| formula | method | zero-field splitting D [MHz] |
|---|---|---|
| singly positively charged ClV defect in cubic SiC with Sn on a side site and Ge on a back site at a strain of (+0.83%, +2%, −2%) | PBE spin-spin tensor | 1498 |